DFT results

Task: estimate the r²SCAN+rVV10 result for Tl3Mg2USe6 in C2/m.
Answer: electron effective mass 4.80 m₀